Calculated properties

Rb₂SnAs₂ (space group Ibam) (in the unit cell of Cs₂SnAs₂) was studied in HSE06@PBE, where its calculated bandgap equals 1.17 eV.
Ti4Ta2CN (space group P-3m1) was studied in r2SCAN+rVV10 (remark: doubtful: it includes the strain energy of another functional's geometry), where its formation energy equals -0.78 eV/atom.